Simulation summary

- α-alumina in R-3c, No. 167, Ca dopant on an Al site next to a Si dopant on an Al site, in its lowest form at each charge: DD-r²SCAN (remark: not checked against measurements) relaxation volume (charge -2, Fermi level at the valence band top) 21.7 Å³, relaxation volume (charge -2, Fermi level at the conduction band bottom) 5.6 Å³, slope of the formation energy with tensile biaxial strain in the (001) plane (charge -2, Fermi level at the valence band top) -898 meV/%, slope of the formation energy with tensile strain under uniaxial stress along [100] (charge -2, Fermi level at the valence band top, minimum over orientations) -346 meV/%, slope of the formation energy with tensile strain under uniaxial stress along [100] (charge -2, Fermi level at the valence band top, maximum over orientations) -297 meV/%
- 2H-aluminum nitride, Ga dopant on an Al site next to the N self-interstitial, in its lowest form at each charge: HSE06 (remark: not checked against measurements) relaxation volume (charge +3, Fermi level at the valence band top) 16.7 Å³, relaxation volume (charge +3, Fermi level at the conduction band bottom) 37.7 Å³, slope of the formation energy with tensile biaxial strain in the (001) plane (charge +3, Fermi level at the valence band top) -60 meV/%, slope of the formation energy with tensile strain under uniaxial stress along [100] (charge +3, Fermi level at the valence band top, minimum over orientations) -25 meV/%, slope of the formation energy with tensile strain under uniaxial stress along [100] (charge +3, Fermi level at the valence band top, maximum over orientations) -16 meV/%
- wurtzite gallium nitride, Ca dopant on a Ga site next to a S dopant on a N site, in its lowest form at each charge: r2SCAN (remark: not checked against measurements) relaxation volume (charge 0) 22.4 Å³, slope of the formation energy with tensile biaxial strain in the (001) plane (charge 0) -527 meV/%, slope of the formation energy with tensile strain under uniaxial stress along [100] (charge 0) -178 meV/%
- m-hafnium oxide, Ni interstitial, in its lowest form at each charge: HSE06 (remark: not checked against measurements) relaxation volume (charge +2, Fermi level at the valence band top) 6.1 Å³, relaxation volume (charge +2, Fermi level at the conduction band bottom) 6.2 Å³, slope of the formation energy with tensile biaxial strain in the (001) plane (charge +2, Fermi level at the valence band top) -131 meV/%, slope of the formation energy with tensile strain under uniaxial stress along [100] (charge +2, Fermi level at the valence band top) -52 meV/%
- CaF2 in Fm-3m, Na on Ca's site next to Na on Ca's site, in its lowest form at each charge: DD-r²SCAN (remark: not checked against measurements) relaxation volume (charge -1, Fermi level at the valence band top) 3.0 Å³, relaxation volume (charge -1, Fermi level at the conduction band bottom) -8.3 Å³
- β-silicon nitride, Hf dopant on a Si site next to a Hf dopant on a Si site, in its lowest form at each charge: DD-r²SCAN (remark: not checked against measurements) relaxation volume (charge 0) 23.4 Å³, slope of the formation energy with tensile biaxial strain in the (001) plane (charge 0) -458 meV/%, slope of the formation energy with tensile strain under uniaxial stress along [100] (charge 0, minimum over orientations) -180 meV/%, slope of the formation energy with tensile strain under uniaxial stress along [100] (charge 0, maximum over orientations) -72 meV/%
- TiTaN2 in I41/amd, No. 141, interstitial F diffusion, at the highest saddle for diffusion in three dimensions, F next to 1 Ti and 1 Ta and 2 N, host N displaced off the lattice sites: r2SCAN (remark: the real crystal is probably full of vacancies, unlike this ideal one; rough, from a coarse k-mesh) relaxation volume 15.4 Å³
- MgO in Fm-3m, Ga on Mg's site next to Ti on Mg's site, in its lowest form at each charge: DD-r²SCAN (remark: not checked against measurements) relaxation volume (charge +1, Fermi level at the valence band top) 3.4 Å³, relaxation volume (charge +1, Fermi level at the conduction band bottom) 13.8 Å³
- zinc-blende gallium arsenide in F-43m, No. 216, Hg dopant on a Ga site, in its lowest form at each charge: r2SCAN relaxation volume (charge -1, Fermi level at the valence band top) 9.7 Å³, relaxation volume (charge -1, Fermi level at the conduction band bottom) -8.0 Å³, slope of the formation energy with tensile biaxial strain in the (001) plane (charge -1, Fermi level at the valence band top) -50 meV/%, slope of the formation energy with tensile strain under uniaxial stress along [110] (charge -1, Fermi level at the valence band top) -25 meV/%
- α-quartz SiO2 in P3221, Ga on Si's site next to interstitial Li, in its lowest form at each charge: DD-r²SCAN (remark: not checked against measurements) relaxation volume (charge 0) 15.9 Å³, slope of the formation energy with tensile biaxial strain in the (001) plane (charge 0) -85 meV/%, slope of the formation energy with tensile strain under uniaxial stress along [100] (charge 0, minimum over orientations) -50 meV/%, slope of the formation energy with tensile strain under uniaxial stress along [100] (charge 0, maximum over orientations) -9 meV/%
- rutile germanium dioxide in P42/mnm, No. 136, Cl dopant on an O site next to an O vacancy, in the lowest form on its migration path: HSE06 (remark: not checked against measurements) relaxation volume (charge +1, Fermi level at the valence band top) 6.3 Å³, relaxation volume (charge +1, Fermi level at the conduction band bottom) 14.8 Å³
- Si2N2O in Cmc21, vanadium (V, which isn't a vacancy) on Si's site, in its lowest form at each charge: DD-r²SCAN (remark: not checked against measurements) relaxation volume (charge 0) 6.4 Å³
- 4H-silicon carbide, Ga dopant on a Si site next to a Mg dopant on a Si site, in its lowest form at each charge: r2SCAN (remark: the spin is unsure; not checked against measurements) relaxation volume (charge -1, Fermi level at the valence band top) 11.6 Å³, relaxation volume (charge -1, Fermi level at the conduction band bottom) 11.3 Å³, slope of the formation energy with tensile biaxial strain in the (001) plane (charge -1, Fermi level at the valence band top) -259 meV/%, slope of the formation energy with tensile strain under uniaxial stress along [100] (charge -1, Fermi level at the valence band top, minimum over orientations) -110 meV/%, slope of the formation energy with tensile strain under uniaxial stress along [100] (charge -1, Fermi level at the valence band top, maximum over orientations) -90 meV/%
- monoclinic ZrO2 in P21/c, Ga on Zr's site next to Nb on Zr's site, in its lowest form at each charge: DD-r²SCAN (remark: not checked against measurements) relaxation volume (charge -1, Fermi level at the valence band top) -2.9 Å³, relaxation volume (charge -1, Fermi level at the conduction band bottom) -3.2 Å³
- cubic indium phosphide in F-43m, No. 216, Fe dopant on an In site, in its lowest form at each charge: HSE06 relaxation volume (charge -1, Fermi level at the valence band top) -10.4 Å³, relaxation volume (charge -1, Fermi level at the conduction band bottom) -24.6 Å³, slope of the formation energy with tensile biaxial strain in the (001) plane (charge -1, Fermi level at the valence band top) 42 meV/%, slope of the formation energy with tensile strain under uniaxial stress along [110] (charge -1, Fermi level at the valence band top) 21 meV/%
- C-type yttrium oxide, Ge dopant on an Y site next to a Ge dopant on an Y site, in its lowest form at each charge: r2SCAN (remark: not checked against measurements) relaxation volume (charge -2, Fermi level at the valence band top) 9.0 Å³, relaxation volume (charge -2, Fermi level at the conduction band bottom) 0.3 Å³, slope of the formation energy with tensile biaxial strain in the (001) plane (charge -2, Fermi level at the valence band top, minimum over orientations) -93 meV/%, slope of the formation energy with tensile biaxial strain in the (001) plane (charge -2, Fermi level at the valence band top, maximum over orientations) -75 meV/%, slope of the formation energy with tensile strain under uniaxial stress along [110] (charge -2, Fermi level at the valence band top, minimum over orientations) -86 meV/%, slope of the formation energy with tensile strain under uniaxial stress along [110] (charge -2, Fermi level at the valence band top, maximum over orientations) 25 meV/%
- CuAu-type In0.5Ga0.5As, Pt interstitial, an ordered alloy, in the lowest form on its migration path: PBEsol (remark: a rival form or path lies close; not checked against measurements) relaxation volume (charge 0) 18.4 Å³
- ordered Hf0.5Zr0.5O2 in Pc, No. 7, C dopant on an O site next to a Sr dopant on a Hf site, an ordered alloy, in its lowest form at each charge: r2SCAN (remark: not checked against measurements) relaxation volume (charge -2, Fermi level at the valence band top) 18.4 Å³, relaxation volume (charge -2, Fermi level at the conduction band bottom) 14.3 Å³, slope of the formation energy with tensile biaxial strain in the (001) plane (charge -2, Fermi level at the valence band top) -212 meV/%, slope of the formation energy with tensile strain under uniaxial stress along [100] (charge -2, Fermi level at the valence band top) -68 meV/%
- rhombohedral LaAlO3 in R-3c, Ca on La's site next to Hf on Al's site, in its lowest form at each charge: DD-r²SCAN (remark: rough, as the host's stress is far from linear; not checked against measurements) relaxation volume (charge +1, Fermi level at the valence band top) 14.0 Å³, relaxation volume (charge +1, Fermi level at the conduction band bottom) 12.6 Å³
- cuprous oxide in Pn-3m, No. 224, Zn dopant on a Cu site next to a Cu vacancy, in its lowest form at each charge: DD-r²SCAN (remark: not checked against measurements) relaxation volume (charge 0) -18.9 Å³, slope of the formation energy with tensile biaxial strain in the (001) plane (charge 0, minimum over orientations) 12 meV/%, slope of the formation energy with tensile biaxial strain in the (001) plane (charge 0, maximum over orientations) 89 meV/%, slope of the formation energy with tensile strain under uniaxial stress along [110] (charge 0, minimum over orientations) -6 meV/%, slope of the formation energy with tensile strain under uniaxial stress along [110] (charge 0, maximum over orientations) 56 meV/%
- diamond-cubic Ge in Fd-3m, Ir on Ge's site, in its lowest form at each charge: HSE06 relaxation volume (charge 0) -3.5 Å³, slope of the formation energy with tensile biaxial strain in the (001) plane (charge 0, minimum over orientations) -14 meV/%, slope of the formation energy with tensile biaxial strain in the (001) plane (charge 0, maximum over orientations) 38 meV/%, slope of the formation energy with tensile strain under uniaxial stress along [110] (charge 0, minimum over orientations) -47 meV/%, slope of the formation energy with tensile strain under uniaxial stress along [110] (charge 0, maximum over orientations) 33 meV/%
- beta-Ga2O3 in C2/m, Be on Ga's site next to C on O's site, in its lowest form at each charge: HSE06 (remark: the pair may not be bound; not checked against measurements) relaxation volume (charge -1, Fermi level at the valence band top) -1.0 Å³, relaxation volume (charge -1, Fermi level at the conduction band bottom) -8.4 Å³, slope of the formation energy with tensile biaxial strain in the (001) plane (charge -1, Fermi level at the valence band top) -151 meV/%, slope of the formation energy with tensile strain under uniaxial stress along [100] (charge -1, Fermi level at the valence band top) -79 meV/%
- bixbyite indium oxide in Ia-3, No. 206, W dopant on an In site next to the O self-interstitial, in its lowest form at each charge: HSE06 (remark: not checked against measurements) relaxation volume (charge +1, Fermi level at the valence band top) 1.5 Å³, relaxation volume (charge +1, Fermi level at the conduction band bottom) 7.5 Å³, slope of the formation energy with tensile biaxial strain in the (001) plane (charge +1, Fermi level at the valence band top, minimum over orientations) -41 meV/%, slope of the formation energy with tensile biaxial strain in the (001) plane (charge +1, Fermi level at the valence band top, maximum over orientations) -2 meV/%, slope of the formation energy with tensile strain under uniaxial stress along [110] (charge +1, Fermi level at the valence band top, minimum over orientations) -42 meV/%, slope of the formation energy with tensile strain under uniaxial stress along [110] (charge +1, Fermi level at the valence band top, maximum over orientations) 41 meV/%
- zinc-blende gallium phosphide in F-43m, No. 216, Rh dopant on a Ga site, in its lowest form at each charge: HSE06 (remark: the spin is unsure; not checked against measurements) relaxation volume (charge -1, Fermi level at the valence band top) -2.4 Å³, relaxation volume (charge -1, Fermi level at the conduction band bottom) 0.8 Å³, slope of the formation energy with tensile biaxial strain in the (001) plane (charge -1, Fermi level at the valence band top) 15 meV/%, slope of the formation energy with tensile strain under uniaxial stress along [110] (charge -1, Fermi level at the valence band top) 7 meV/%
- zircon-type hafnium silicate, F dopant on an O site next to a P dopant on a Si site, in its lowest form at each charge: HSE06 (remark: not checked against measurements) relaxation volume (charge -4, Fermi level at the valence band top) 17.8 Å³, relaxation volume (charge -4, Fermi level at the conduction band bottom) 2.0 Å³, slope of the formation energy with tensile biaxial strain in the (001) plane (charge -4, Fermi level at the valence band top) -228 meV/%, slope of the formation energy with tensile strain under uniaxial stress along [100] (charge -4, Fermi level at the valence band top, minimum over orientations) -141 meV/%, slope of the formation energy with tensile strain under uniaxial stress along [100] (charge -4, Fermi level at the valence band top, maximum over orientations) -76 meV/%
- wurtzite zinc oxide in P63mc, No. 186, Al dopant on a Zn site next to a Li dopant on a Zn site, in its lowest form at each charge: r2SCAN (remark: not checked against measurements) relaxation volume (charge 0) -6.7 Å³, slope of the formation energy with tensile biaxial strain in the (001) plane (charge 0) 64 meV/%, slope of the formation energy with tensile strain under uniaxial stress along [100] (charge 0, minimum over orientations) 15 meV/%, slope of the formation energy with tensile strain under uniaxial stress along [100] (charge 0, maximum over orientations) 18 meV/%
- zirconium silicate in I41/amd, No. 141, F dopant on an O site next to a Si vacancy, in its lowest form at each charge: DD-r²SCAN (remark: not checked against measurements) relaxation volume (charge -3, Fermi level at the valence band top) 9.5 Å³, relaxation volume (charge -3, Fermi level at the conduction band bottom) -3.4 Å³, slope of the formation energy with tensile biaxial strain in the (001) plane (charge -3, Fermi level at the valence band top) -111 meV/%, slope of the formation energy with tensile strain under uniaxial stress along [100] (charge -3, Fermi level at the valence band top, minimum over orientations) -67 meV/%, slope of the formation energy with tensile strain under uniaxial stress along [100] (charge -3, Fermi level at the valence band top, maximum over orientations) -38 meV/%
- zinc-blende ZnS, S antisite on the Zn site, in its lowest form at each charge: HSE06 (remark: not checked against measurements) relaxation volume (charge 0) 10.5 Å³, slope of the formation energy with tensile biaxial strain in the (001) plane (charge 0, minimum over orientations) -68 meV/%, slope of the formation energy with tensile biaxial strain in the (001) plane (charge 0, maximum over orientations) 14 meV/%, slope of the formation energy with tensile strain under uniaxial stress along [110] (charge 0, minimum over orientations) -37 meV/%, slope of the formation energy with tensile strain under uniaxial stress along [110] (charge 0, maximum over orientations) 51 meV/%
- tantalum in Im-3m, No. 229, N interstitial, most stable site, N next to 6 Ta: r2SCAN (remark: rough, from a coarse k-mesh) relaxation volume 6.9 Å³
- Mo3Al in Pm-3n, No. 223, interstitial He diffusion, at the highest saddle for diffusion in three dimensions, He next to 3 Mo and 1 Al: r2SCAN (remark: rough, from a coarse k-mesh) relaxation volume 6.8 Å³
- anatase titanium dioxide in I41/amd, No. 141, Au interstitial, in the lowest form on its migration path: r2SCAN (remark: not checked against measurements) relaxation volume (charge +1, Fermi level at the valence band top) 12.0 Å³, relaxation volume (charge +1, Fermi level at the conduction band bottom) 11.5 Å³
- pentatitanium trisilicide in P63/mcm, No. 193, O interstitial next to a Ti vacancy, vacancy on the 4d Ti site: r2SCAN (remark: only metastable, as the same atoms are lower as a pair) relaxation volume (192-site supercell) -1.1 Å³, distance from the defect atom to the nearest Si atom 1.72 Å, distance from the O defect atom to the center of the vacant site 1.39 Å